Crystal & Space group & Case & Theory & Calculated minimum direct band gap [eV] \\
\hline
(112̄0)-oriented ordered Cd₀.₅Hg₀.₅Se surface & No. 156 & 8.7 Å thick & DFT-PBE & 1.242 \\
(010)-oriented Ga₅InAs₆ surface & No. 8 & 18.2 Å thick & DFT-PBEsol & 0.697 \\
Cs₂HF & No. 166 & - & HSE06@PBE & 4.537 \\
(010)-oriented ordered InBr₀.₅I₀.₅ surface & No. 38 & 11.6 Å thick & optB88-vdW & 1.857 \\